Relaxed structures from a DFT study of the etch step *Ti + *OH + HI(g) → *Ti-I + H2O(g) (HI turning OH into H2O) on hydroxylated anatase TiO2(001), with 4.7 terminal OH per nm²

They can include metastable forms and reference structures, such as a clean host or a free molecule. Learned potentials proposed many of the starting structures, and made any amorphous part.

A slab (H13IO78Ti36), relaxed in r2SCAN+rVV10 with the first 63 atoms held:
128
Lattice="11.3252 0 0 0 11.3252 0 0 0 27.5" pbc="T T F"
H 8.209 0.358 6
H 1.219 0.565 6.51
H 5.074 3.08 6.616
O 7.602 0.597 6.709
H 11.316 2.146 6.725
O 0.296 0.587 6.818
O 3.492 0.589 6.821
H 3.692 1.567 6.768
H 7.426 2.144 6.76
O 11.254 3.138 6.788
O 4.137 3.077 6.883
O 7.269 3.125 6.881
O 0.017 5.879 7.621
O 3.733 5.895 7.627
O 7.56 5.909 7.598
O 11.28 9.149 7.622
O 3.805 9.166 7.598
O 7.571 9.197 7.658
Ti 11.31 4.165 8.206
Ti 3.755 10.856 8.22
Ti 7.536 10.867 8.233
Ti 3.772 4.221 8.28
Ti 7.527 4.213 8.252
Ti 11.322 10.812 8.269
Ti -0.001 7.499 8.414
Ti 3.772 7.538 8.405
Ti 7.549 7.511 8.417
O 5.666 11.151 8.643
O 1.909 3.917 8.657
O 9.411 4.004 8.693
O 9.453 11.131 8.65
O 5.644 4.198 8.778
O 5.663 7.532 8.775
O 9.434 7.519 8.785
O 1.884 7.566 8.78
O 1.871 10.9 8.752
O 3.765 3.738 10.233
O 7.541 3.722 10.218
O 11.323 3.737 10.187
O 7.551 11.246 10.197
O 11.315 11.25 10.237
O 3.781 11.277 10.204
O 3.774 7.502 10.328
O 7.546 7.479 10.333
O 11.324 7.494 10.337
Ti 1.874 3.714 10.639
Ti 9.431 3.734 10.633
Ti 5.655 11.305 10.639
Ti 9.438 11.298 10.65
Ti 5.659 3.75 10.664
Ti 1.887 7.501 10.727
Ti 5.658 7.518 10.728
Ti 9.437 7.509 10.728
Ti 1.89 11.271 10.658
O 1.876 1.839 11.058
O 5.665 1.846 11.059
O 9.434 1.844 11.06
O 1.883 5.615 11.093
O 5.657 5.631 11.125
O 9.435 5.617 11.103
O 1.894 9.389 11.119
O 5.66 9.404 11.093
O 9.427 9.398 11.096
O 5.666 11.299 12.634
O 9.421 11.288 12.624
O 1.888 3.716 12.666
O 5.641 3.726 12.693
O 9.446 3.719 12.683
O 1.881 7.498 12.693
O 5.673 7.528 12.675
O 9.433 7.508 12.688
O 1.88 11.288 12.653
Ti 1.875 9.406 13.038
Ti 5.67 9.424 13.028
Ti 9.427 9.407 13.031
Ti 9.424 1.847 13.09
Ti 1.861 1.853 13.088
Ti 5.67 1.863 13.104
Ti 1.88 5.594 13.112
Ti 5.676 5.62 13.11
Ti 9.443 5.591 13.127
O 3.773 9.384 13.423
O 7.546 9.391 13.435
O 11.318 9.383 13.426
O 3.76 1.769 13.533
O 7.536 1.826 13.525
O 11.322 1.799 13.514
O 3.775 5.619 13.526
O 7.552 5.59 13.546
O 0.01 5.602 13.561
O 9.434 1.587 15.025
O 5.653 6.016 15.016
O 1.886 9.456 14.983
O 5.654 9.45 14.981
O 9.434 9.47 14.983
O 5.645 1.738 15.091
O 1.866 1.773 15.086
O 1.92 5.822 15.079
O 9.437 5.879 15.062
Ti 3.774 9.421 15.325
Ti 11.317 9.411 15.346
Ti 7.547 9.42 15.364
Ti 3.76 1.448 15.47
Ti 7.557 1.428 15.528
Ti 11.321 1.428 15.506
Ti 0.003 6.065 15.547
Ti 3.777 6.099 15.469
Ti 7.551 6.095 15.52
O 0.014 7.789 16.12
O 3.753 7.781 16.096
O 7.562 7.804 16.148
O 0.016 11.089 16.108
O 3.76 11.124 16.058
O 7.511 11.085 16.133
O 4.022 4.948 16.903
O 7.401 5.022 16.899
O 7.722 2.476 16.991
O 11.098 2.494 16.988
H 7.567 4.039 16.999
O 0.029 5.052 16.965
O 3.684 2.471 17.091
H 3.719 3.493 17.063
H 0.001 4.061 17.065
H 4.889 5.022 17.337
H 10.275 2.38 17.486
H 7.177 2.218 17.818
H 4.29 2.182 17.905
I 5.707 1.771 19.435

A slab (H13IO78Ti36), relaxed in r2SCAN+rVV10 with the first 63 atoms held:
128
Lattice="11.3252 0 0 0 11.3252 0 0 0 27.5" pbc="T T F"
H 8.209 0.358 6
H 1.219 0.565 6.51
H 5.074 3.08 6.616
O 7.602 0.597 6.709
H 11.316 2.146 6.725
O 0.296 0.587 6.818
O 3.492 0.589 6.821
H 3.692 1.567 6.768
H 7.426 2.144 6.76
O 11.254 3.138 6.788
O 4.137 3.077 6.883
O 7.269 3.125 6.881
O 0.017 5.879 7.621
O 3.733 5.895 7.627
O 7.56 5.909 7.598
O 11.28 9.149 7.622
O 3.805 9.166 7.598
O 7.571 9.197 7.658
Ti 11.31 4.165 8.206
Ti 3.755 10.856 8.22
Ti 7.536 10.867 8.233
Ti 3.772 4.221 8.28
Ti 7.527 4.213 8.252
Ti 11.322 10.812 8.269
Ti -0.001 7.499 8.414
Ti 3.772 7.538 8.405
Ti 7.549 7.511 8.417
O 5.666 11.151 8.643
O 1.909 3.917 8.657
O 9.411 4.004 8.693
O 9.453 11.131 8.65
O 5.644 4.198 8.778
O 5.663 7.532 8.775
O 9.434 7.519 8.785
O 1.884 7.566 8.78
O 1.871 10.9 8.752
O 3.765 3.738 10.233
O 7.541 3.722 10.218
O 11.323 3.737 10.187
O 7.551 11.246 10.197
O 11.315 11.25 10.237
O 3.781 11.277 10.204
O 3.774 7.502 10.328
O 7.546 7.479 10.333
O 11.324 7.494 10.337
Ti 1.874 3.714 10.639
Ti 9.431 3.734 10.633
Ti 5.655 11.305 10.639
Ti 9.438 11.298 10.65
Ti 5.659 3.75 10.664
Ti 1.887 7.501 10.727
Ti 5.658 7.518 10.728
Ti 9.437 7.509 10.728
Ti 1.89 11.271 10.658
O 1.876 1.839 11.058
O 5.665 1.846 11.059
O 9.434 1.844 11.06
O 1.883 5.615 11.093
O 5.657 5.631 11.125
O 9.435 5.617 11.103
O 1.894 9.389 11.119
O 5.66 9.404 11.093
O 9.427 9.398 11.096
O 5.646 11.288 12.607
O 9.442 11.295 12.636
O 1.868 3.721 12.672
O 5.667 3.722 12.693
O 9.436 3.723 12.678
O 1.891 7.51 12.675
O 5.66 7.519 12.699
O 9.424 7.509 12.688
O 1.883 11.293 12.655
Ti 1.886 9.412 13.039
Ti 5.655 9.41 13.03
Ti 9.429 9.414 13.028
Ti 5.653 1.83 13.084
Ti 1.886 1.859 13.107
Ti 9.435 1.862 13.096
Ti 1.881 5.608 13.099
Ti 5.666 5.589 13.123
Ti 9.435 5.598 13.122
O 3.77 9.418 13.437
O 7.542 9.422 13.424
O 11.32 9.38 13.424
O 3.763 1.842 13.534
O 7.554 1.815 13.508
O 3.778 5.616 13.528
O 11.322 5.608 13.538
O 11.316 1.807 13.55
O 7.543 5.618 13.566
O 5.67 1.448 14.98
O 1.894 5.99 15.003
O 1.877 9.434 14.992
O 9.432 9.436 14.973
O 5.659 9.466 14.984
O 1.881 1.707 15.09
O 9.417 1.707 15.092
O 5.638 5.786 15.11
O 9.449 5.839 15.07
Ti 7.542 9.414 15.344
Ti 11.317 9.402 15.337
Ti 3.772 9.434 15.357
Ti 0.004 1.433 15.521
Ti 3.788 1.419 15.52
Ti 7.545 1.397 15.476
Ti 0.009 6.081 15.515
Ti 3.775 6.092 15.484
Ti 7.562 6.056 15.543
O 3.785 7.772 16.098
O 7.545 7.765 16.094
O 11.302 7.789 16.132
O 7.59 11.062 16.137
O 11.298 11.095 16.1
O 3.734 11.061 16.163
O 4.062 2.49 16.905
O 7.211 2.534 16.888
O 0.203 5.033 16.922
O 3.472 4.978 16.925
O 11.299 2.48 17.047
H 3.864 3.47 16.979
H 0.088 4.048 17.037
O 7.587 5.095 17.034
H 7.528 4.103 17.079
H 6.282 2.504 17.181
H 2.569 5.022 17.278
H 10.87 2.158 17.846
H 6.635 6.266 18.466
I 5.831 7.373 19.346

A slab (H11IO77Ti36), relaxed in r2SCAN+rVV10 with the first 63 atoms held:
125
Lattice="11.3252 0 0 0 11.3252 0 0 0 27.5" pbc="T T F"
H 8.209 0.358 6
H 1.219 0.565 6.51
H 5.074 3.08 6.616
O 7.602 0.597 6.709
H 11.316 2.146 6.725
O 0.296 0.587 6.818
O 3.492 0.589 6.821
H 3.692 1.567 6.768
H 7.426 2.144 6.76
O 11.254 3.138 6.788
O 4.137 3.077 6.883
O 7.269 3.125 6.881
O 0.017 5.879 7.621
O 3.733 5.895 7.627
O 7.56 5.909 7.598
O 11.28 9.149 7.622
O 3.805 9.166 7.598
O 7.571 9.197 7.658
Ti 11.31 4.165 8.206
Ti 3.755 10.856 8.22
Ti 7.536 10.867 8.233
Ti 3.772 4.221 8.28
Ti 7.527 4.213 8.252
Ti 11.322 10.812 8.269
Ti -0.001 7.499 8.414
Ti 3.772 7.538 8.405
Ti 7.549 7.511 8.417
O 5.666 11.151 8.643
O 1.909 3.917 8.657
O 9.411 4.004 8.693
O 9.453 11.131 8.65
O 5.644 4.198 8.778
O 5.663 7.532 8.775
O 9.434 7.519 8.785
O 1.884 7.566 8.78
O 1.871 10.9 8.752
O 3.765 3.738 10.233
O 7.541 3.722 10.218
O 11.323 3.737 10.187
O 7.551 11.246 10.197
O 11.315 11.25 10.237
O 3.781 11.277 10.204
O 3.774 7.502 10.328
O 7.546 7.479 10.333
O 11.324 7.494 10.337
Ti 1.874 3.714 10.639
Ti 9.431 3.734 10.633
Ti 5.655 11.305 10.639
Ti 9.438 11.298 10.65
Ti 5.659 3.75 10.664
Ti 1.887 7.501 10.727
Ti 5.658 7.518 10.728
Ti 9.437 7.509 10.728
Ti 1.89 11.271 10.658
O 1.876 1.839 11.058
O 5.665 1.846 11.059
O 9.434 1.844 11.06
O 1.883 5.615 11.093
O 5.657 5.631 11.125
O 9.435 5.617 11.103
O 1.894 9.389 11.119
O 5.66 9.404 11.093
O 9.427 9.398 11.096
O 1.858 11.293 12.643
O 5.693 11.284 12.589
O 9.435 11.3 12.641
O 1.877 3.724 12.668
O 5.653 3.731 12.692
O 9.441 3.737 12.685
O 1.904 7.499 12.703
O 5.642 7.516 12.707
O 9.42 7.519 12.669
Ti 1.875 9.405 13.037
Ti 5.671 9.411 13.027
Ti 9.431 9.423 13.029
Ti 1.874 1.842 13.097
Ti 5.67 1.826 13.062
Ti 9.445 1.875 13.105
Ti 1.884 5.582 13.12
Ti 5.65 5.586 13.14
Ti 9.425 5.621 13.113
O 7.549 9.421 13.432
O 11.317 9.413 13.424
O 3.775 9.498 13.41
O 3.777 1.835 13.479
O 7.557 1.851 13.505
O 0.005 5.642 13.536
O 11.32 1.842 13.556
O 3.766 5.636 13.587
O 7.522 5.624 13.575
O 5.671 1.321 14.926
O 1.917 1.608 15.046
O 9.441 6.012 15.007
O 1.885 9.411 14.977
O 9.436 9.358 14.981
O 5.66 9.452 14.978
O 9.41 1.676 15.084
O 1.872 5.688 15.128
O 5.635 5.694 15.171
Ti 11.318 9.405 15.347
Ti 3.773 9.453 15.309
Ti 3.792 1.385 15.427
Ti 7.549 9.394 15.359
Ti 0.004 1.425 15.542
Ti 7.539 1.375 15.456
Ti 11.322 6.068 15.51
Ti 3.769 6.025 15.567
Ti 7.555 6.054 15.553
O 3.783 7.721 15.949
O 0.054 7.747 16.118
O 7.487 7.755 16.143
O 7.605 11.035 16.142
O 11.308 11.039 16.126
O 3.73 11.048 16.151
O 4.195 2.625 16.659
O 7.11 2.571 16.775
H 6.147 2.652 16.94
O 10.945 4.982 16.941
O 0.076 2.451 16.957
H 11.313 3.44 17.048
H 7.638 4.051 16.999
O 7.87 5.022 16.968
H 10.009 4.997 17.219
H 3.687 3.175 17.291
I 3.456 5.361 18.149

A slab (H11IO77Ti36), relaxed in r2SCAN+rVV10 with the first 63 atoms held:
125
Lattice="11.3252 0 0 0 11.3252 0 0 0 27.5" pbc="T T F"
H 8.209 0.358 6
H 1.219 0.565 6.51
H 5.074 3.08 6.616
O 7.602 0.597 6.709
H 11.316 2.146 6.725
O 0.296 0.587 6.818
O 3.492 0.589 6.821
H 3.692 1.567 6.768
H 7.426 2.144 6.76
O 11.254 3.138 6.788
O 4.137 3.077 6.883
O 7.269 3.125 6.881
O 0.017 5.879 7.621
O 3.733 5.895 7.627
O 7.56 5.909 7.598
O 11.28 9.149 7.622
O 3.805 9.166 7.598
O 7.571 9.197 7.658
Ti 11.31 4.165 8.206
Ti 3.755 10.856 8.22
Ti 7.536 10.867 8.233
Ti 3.772 4.221 8.28
Ti 7.527 4.213 8.252
Ti 11.322 10.812 8.269
Ti -0.001 7.499 8.414
Ti 3.772 7.538 8.405
Ti 7.549 7.511 8.417
O 9.453 11.131 8.65
O 5.666 11.151 8.643
O 1.91 3.917 8.657
O 9.411 4.004 8.693
O 5.644 4.198 8.778
O 5.663 7.532 8.775
O 9.434 7.519 8.785
O 1.884 7.566 8.78
O 1.871 10.9 8.752
O 3.765 3.738 10.233
O 7.541 3.722 10.218
O 11.323 3.737 10.187
O 7.551 11.246 10.197
O 11.315 11.25 10.237
O 3.781 11.277 10.204
O 3.774 7.502 10.328
O 7.546 7.479 10.333
O 11.324 7.494 10.337
Ti 1.874 3.714 10.639
Ti 9.431 3.734 10.633
Ti 5.655 11.305 10.639
Ti 9.438 11.298 10.65
Ti 5.659 3.75 10.664
Ti 1.887 7.501 10.727
Ti 5.658 7.518 10.728
Ti 9.437 7.51 10.728
Ti 1.89 11.271 10.658
O 1.876 1.839 11.058
O 5.665 1.846 11.06
O 9.434 1.844 11.06
O 1.883 5.615 11.093
O 5.657 5.632 11.125
O 9.435 5.617 11.103
O 1.894 9.389 11.119
O 5.66 9.404 11.093
O 9.427 9.398 11.096
O 1.853 11.294 12.649
O 5.683 11.29 12.6
O 9.441 11.296 12.641
O 1.872 3.72 12.669
O 5.657 3.724 12.693
O 9.439 3.729 12.683
O 1.898 7.502 12.696
O 5.65 7.521 12.703
O 9.423 7.512 12.679
Ti 1.872 9.406 13.031
Ti 5.67 9.412 13.021
Ti 9.428 9.417 13.026
Ti 1.879 1.85 13.101
Ti 5.664 1.831 13.077
Ti 9.437 1.874 13.098
Ti 1.883 5.59 13.12
Ti 5.657 5.59 13.132
Ti 9.427 5.613 13.131
O 7.55 9.404 13.425
O 11.316 9.37 13.423
O 3.772 9.475 13.397
O 3.765 1.828 13.506
O 7.559 1.828 13.515
O 3.772 5.635 13.547
O 11.313 1.817 13.557
O 0.004 5.619 13.555
O 7.528 5.621 13.571
O 5.666 1.433 14.969
O 9.433 5.931 15.04
O 1.88 9.45 14.975
O 9.437 9.411 14.983
O 5.66 9.497 14.969
O 1.89 1.683 15.076
O 9.419 1.717 15.102
O 5.622 5.746 15.128
O 1.911 5.776 15.088
Ti 7.547 9.407 15.35
Ti 11.319 9.385 15.337
Ti 3.774 9.478 15.293
Ti 3.783 1.418 15.482
Ti 7.544 1.396 15.483
Ti 11.32 1.425 15.532
Ti 3.77 6.087 15.522
Ti 11.32 6.051 15.537
Ti 7.546 6.062 15.559
O 3.791 7.775 15.962
O 0.038 7.777 16.128
O 7.492 7.784 16.13
O 3.724 11.07 16.145
O 7.596 11.059 16.138
O 11.313 11.086 16.098
O 4.081 2.47 16.876
O 7.177 2.519 16.888
O 11.27 5.008 16.932
O 7.643 5.058 16.988
O 0.02 2.436 17.074
H 6.235 2.534 17.141
H 11.293 4.027 17.092
H 7.564 4.069 17.055
H 3.763 3.282 17.33
H 0.098 2.022 17.939
I 3.587 5.397 18.109

A slab (H11IO77Ti36), relaxed in r2SCAN+rVV10 with the first 63 atoms held:
125
Lattice="11.3252 0 0 0 11.3252 0 0 0 27.5" pbc="T T F"
H 8.209 0.358 6
H 1.219 0.565 6.51
H 5.074 3.08 6.616
O 7.602 0.597 6.709
H 11.316 2.146 6.725
O 0.296 0.587 6.818
O 3.492 0.589 6.821
H 3.692 1.567 6.768
H 7.426 2.144 6.76
O 11.254 3.138 6.788
O 4.137 3.077 6.883
O 7.269 3.125 6.881
O 0.017 5.879 7.621
O 3.733 5.895 7.627
O 7.56 5.909 7.598
O 11.28 9.149 7.622
O 3.805 9.166 7.598
O 7.571 9.197 7.658
Ti 11.31 4.165 8.206
Ti 3.755 10.856 8.22
Ti 7.536 10.867 8.233
Ti 3.772 4.221 8.28
Ti 7.527 4.213 8.252
Ti 11.322 10.812 8.269
Ti -0.001 7.499 8.414
Ti 3.772 7.538 8.405
Ti 7.549 7.511 8.417
O 5.666 11.151 8.643
O 1.909 3.917 8.657
O 9.411 4.004 8.693
O 9.453 11.131 8.65
O 5.644 4.198 8.778
O 5.663 7.532 8.775
O 9.434 7.519 8.785
O 1.884 7.566 8.78
O 1.871 10.9 8.752
O 3.765 3.738 10.233
O 7.541 3.722 10.218
O 11.323 3.737 10.187
O 7.551 11.246 10.197
O 11.315 11.25 10.237
O 3.781 11.277 10.204
O 3.774 7.502 10.328
O 7.546 7.479 10.333
O 11.324 7.494 10.337
Ti 1.874 3.714 10.639
Ti 9.431 3.734 10.633
Ti 5.655 11.305 10.639
Ti 9.438 11.298 10.65
Ti 5.659 3.75 10.664
Ti 1.887 7.501 10.727
Ti 5.658 7.518 10.728
Ti 9.437 7.509 10.728
Ti 1.89 11.271 10.658
O 1.876 1.839 11.058
O 5.665 1.846 11.059
O 9.434 1.844 11.06
O 1.883 5.615 11.093
O 5.657 5.631 11.125
O 9.435 5.617 11.103
O 1.894 9.389 11.119
O 5.66 9.404 11.093
O 9.427 9.398 11.096
O 1.854 11.295 12.649
O 5.682 11.29 12.598
O 9.441 11.296 12.64
O 1.871 3.72 12.669
O 5.658 3.723 12.693
O 9.441 3.729 12.684
O 1.899 7.503 12.696
O 5.649 7.521 12.703
O 9.423 7.512 12.679
Ti 1.872 9.407 13.032
Ti 5.67 9.411 13.022
Ti 9.428 9.416 13.026
Ti 5.665 1.831 13.075
Ti 1.88 1.852 13.1
Ti 9.438 1.873 13.098
Ti 1.885 5.592 13.12
Ti 5.657 5.589 13.132
Ti 9.428 5.613 13.132
O 7.549 9.406 13.424
O 11.315 9.371 13.423
O 3.771 9.476 13.398
O 3.765 1.831 13.507
O 7.56 1.83 13.513
O 3.773 5.634 13.545
O 11.316 1.818 13.558
O 0.005 5.621 13.554
O 7.529 5.621 13.571
O 5.668 1.413 14.963
O 9.433 5.929 15.042
O 9.435 9.4 14.981
O 1.878 9.454 14.976
O 5.659 9.497 14.969
O 1.891 1.692 15.081
O 9.419 1.704 15.1
O 5.622 5.745 15.127
O 1.912 5.776 15.086
Ti 11.317 9.383 15.338
Ti 3.773 9.48 15.295
Ti 7.546 9.403 15.351
Ti 0 1.423 15.529
Ti 3.787 1.42 15.481
Ti 7.545 1.386 15.477
Ti 3.77 6.087 15.524
Ti 11.322 6.05 15.537
Ti 7.545 6.059 15.559
O 3.79 7.777 15.961
O 0.04 7.775 16.129
O 7.489 7.78 16.131
O 3.722 11.073 16.148
O 7.6 11.051 16.143
O 11.298 11.083 16.098
O 4.119 2.491 16.855
O 7.175 2.514 16.877
O 11.28 5.007 16.932
H 7.56 4.064 17.05
O 7.641 5.053 16.987
O 0.012 2.436 17.073
H 6.229 2.536 17.117
H 11.305 4.025 17.085
H 3.774 3.281 17.328
H 11.076 2.042 17.911
I 3.575 5.398 18.108

A slab (H11IO77Ti36), relaxed in r2SCAN+rVV10 with the first 63 atoms held:
125
Lattice="11.3252 0 0 0 11.3252 0 0 0 27.5" pbc="T T F"
H 8.209 0.358 6
H 1.219 0.565 6.51
H 5.074 3.08 6.616
O 7.602 0.597 6.709
H 11.316 2.146 6.725
O 0.296 0.587 6.818
O 3.492 0.589 6.821
H 3.692 1.567 6.768
H 7.426 2.144 6.76
O 11.254 3.138 6.788
O 4.137 3.077 6.883
O 7.269 3.125 6.881
O 0.017 5.879 7.621
O 3.733 5.895 7.627
O 7.56 5.909 7.598
O 11.28 9.149 7.622
O 3.805 9.166 7.598
O 7.571 9.197 7.658
Ti 11.31 4.165 8.206
Ti 3.755 10.856 8.22
Ti 7.536 10.867 8.233
Ti 3.772 4.221 8.28
Ti 7.527 4.213 8.252
Ti 11.322 10.812 8.269
Ti -0.001 7.499 8.414
Ti 3.772 7.538 8.405
Ti 7.549 7.511 8.417
O 5.666 11.151 8.643
O 1.909 3.917 8.657
O 9.411 4.004 8.693
O 9.453 11.131 8.65
O 5.644 4.198 8.778
O 5.663 7.532 8.775
O 9.434 7.519 8.785
O 1.884 7.566 8.78
O 1.871 10.9 8.752
O 3.765 3.738 10.233
O 7.541 3.722 10.218
O 11.323 3.737 10.187
O 7.551 11.246 10.197
O 11.315 11.25 10.237
O 3.781 11.277 10.204
O 3.774 7.502 10.328
O 7.546 7.479 10.333
O 11.324 7.494 10.337
Ti 1.874 3.714 10.639
Ti 9.431 3.734 10.633
Ti 5.655 11.305 10.639
Ti 9.438 11.298 10.65
Ti 5.659 3.75 10.664
Ti 1.887 7.501 10.727
Ti 5.658 7.518 10.728
Ti 9.437 7.509 10.728
Ti 1.89 11.271 10.658
O 1.876 1.839 11.058
O 5.665 1.846 11.059
O 9.434 1.844 11.06
O 1.883 5.615 11.093
O 5.657 5.631 11.125
O 9.435 5.617 11.103
O 1.894 9.389 11.119
O 5.66 9.404 11.093
O 9.427 9.398 11.096
O 5.687 11.29 12.624
O 9.415 11.29 12.632
O 1.868 3.73 12.654
O 5.672 3.739 12.695
O 9.433 3.728 12.676
O 1.865 7.5 12.689
O 5.687 7.53 12.682
O 9.417 7.511 12.692
O 1.872 11.282 12.652
Ti 1.886 9.409 13.041
Ti 5.661 9.424 13.03
Ti 9.423 9.41 13.033
Ti 1.983 1.849 13.081
Ti 5.623 1.841 13.11
Ti 9.367 1.843 13.092
Ti 1.954 5.591 13.091
Ti 5.645 5.615 13.108
Ti 9.371 5.587 13.094
O 3.775 1.77 13.399
O 3.771 9.425 13.407
O 7.552 9.445 13.437
O 11.312 9.423 13.434
O 7.541 1.8 13.52
O 11.323 1.758 13.48
O 3.77 5.721 13.477
O 7.547 5.685 13.519
O 11.31 5.705 13.514
O 9.426 1.747 15.049
O 1.864 9.351 14.995
O 5.665 9.377 14.987
O 9.44 9.39 15.001
O 5.652 1.67 15.056
O 1.898 1.888 15.07
O 1.89 5.534 15.104
O 9.394 5.603 15.12
O 5.681 5.786 15.076
Ti 0.019 1.65 15.316
Ti 3.772 9.405 15.309
Ti 7.543 9.423 15.347
Ti 11.324 9.403 15.318
Ti 0.008 5.795 15.357
Ti 7.526 1.445 15.53
O 4.037 3.74 15.486
Ti 7.543 6.053 15.529
H 4.997 3.729 15.595
Ti 3.765 5.826 15.563
Ti 3.752 1.657 15.69
O 11.32 7.525 15.858
O 3.727 7.598 15.86
O 3.729 11.12 15.871
O 0.018 11.213 15.855
O 11.154 3.676 15.971
O 7.571 7.732 16.089
O 7.564 11.055 16.122
H 10.217 3.675 16.218
O 7.566 2.496 16.934
H 7.521 3.484 17.073
O 7.411 5.052 17.076
O 3.697 1.952 17.446
H 6.633 5.237 17.637
H 3.74 2.861 17.799
I 3.964 5.422 18.278

A slab (H13IO78Ti36), relaxed in r2SCAN+rVV10 with the first 63 atoms held:
128
Lattice="11.3252 0 0 0 11.3252 0 0 0 27.5" pbc="T T F"
H 8.209 0.358 6
H 1.219 0.565 6.51
H 5.074 3.08 6.616
O 7.602 0.597 6.709
H 11.316 2.146 6.725
O 0.296 0.587 6.818
O 3.492 0.589 6.821
H 3.692 1.567 6.768
H 7.426 2.144 6.76
O 11.254 3.138 6.788
O 4.137 3.077 6.883
O 7.269 3.125 6.881
O 0.017 5.879 7.621
O 3.733 5.895 7.627
O 7.56 5.909 7.598
O 11.28 9.149 7.622
O 3.805 9.166 7.598
O 7.571 9.197 7.658
Ti 11.31 4.165 8.206
Ti 3.755 10.856 8.22
Ti 7.536 10.867 8.233
Ti 3.772 4.221 8.28
Ti 7.527 4.213 8.252
Ti 11.322 10.812 8.269
Ti -0.001 7.499 8.414
Ti 3.772 7.538 8.405
Ti 7.549 7.511 8.417
O 5.666 11.151 8.643
O 1.909 3.917 8.657
O 9.411 4.004 8.693
O 9.453 11.131 8.65
O 5.644 4.198 8.778
O 5.663 7.532 8.775
O 9.434 7.519 8.785
O 1.884 7.566 8.78
O 1.871 10.9 8.752
O 3.765 3.738 10.233
O 7.541 3.722 10.218
O 11.323 3.737 10.187
O 7.551 11.246 10.197
O 11.315 11.25 10.237
O 3.781 11.277 10.204
O 3.774 7.502 10.328
O 7.546 7.479 10.333
O 11.324 7.494 10.337
Ti 1.874 3.714 10.639
Ti 9.431 3.734 10.633
Ti 5.655 11.305 10.639
Ti 9.438 11.298 10.65
Ti 5.659 3.75 10.664
Ti 1.887 7.501 10.727
Ti 5.658 7.518 10.728
Ti 9.437 7.509 10.728
Ti 1.89 11.271 10.658
O 1.876 1.839 11.058
O 5.665 1.846 11.059
O 9.434 1.844 11.06
O 1.883 5.615 11.093
O 5.657 5.631 11.125
O 9.435 5.617 11.103
O 1.894 9.389 11.119
O 5.66 9.404 11.093
O 9.427 9.398 11.096
O 5.666 11.299 12.633
O 9.422 11.288 12.625
O 1.888 3.716 12.666
O 5.64 3.725 12.692
O 9.443 3.719 12.683
O 1.882 7.499 12.692
O 5.67 7.527 12.678
O 9.432 7.509 12.687
O 1.876 11.287 12.652
Ti 1.874 9.406 13.038
Ti 5.67 9.423 13.028
Ti 9.426 9.408 13.031
Ti 9.422 1.849 13.092
Ti 1.858 1.853 13.087
Ti 5.67 1.862 13.104
Ti 1.88 5.595 13.111
Ti 5.675 5.618 13.112
Ti 9.441 5.593 13.126
O 3.772 9.388 13.423
O 7.546 9.392 13.434
O 11.317 9.381 13.427
O 3.759 1.77 13.531
O 7.535 1.825 13.526
O 11.32 1.8 13.514
O 3.775 5.619 13.528
O 7.55 5.592 13.548
O 0.01 5.602 13.557
O 9.434 1.597 15.03
O 5.651 5.989 15.027
O 1.886 9.456 14.984
O 5.653 9.455 14.98
O 9.432 9.47 14.983
O 5.643 1.731 15.089
O 1.866 1.766 15.082
O 1.918 5.828 15.075
O 9.438 5.887 15.056
Ti 3.773 9.423 15.323
Ti 11.316 9.409 15.346
Ti 7.546 9.422 15.363
Ti 3.759 1.445 15.468
Ti 7.555 1.429 15.531
Ti 11.32 1.428 15.508
Ti 0.002 6.067 15.543
Ti 3.775 6.1 15.472
Ti 7.553 6.095 15.523
O 0.013 7.79 16.122
O 3.759 7.781 16.093
O 7.556 7.806 16.146
O 0.011 11.089 16.108
O 3.76 11.122 16.063
O 7.512 11.085 16.137
O 3.969 4.959 16.924
O 7.441 5.031 16.908
O 7.699 2.477 16.992
O 11.126 2.488 16.998
H 3.69 3.504 17.048
H 7.582 4.045 17.005
O 0.024 5.048 16.956
O 3.675 2.48 17.078
H 0.001 4.057 17.059
H 4.795 5.048 17.425
H 10.339 2.346 17.543
H 7.146 2.245 17.822
H 4.28 2.215 17.901
I 5.684 1.911 19.466
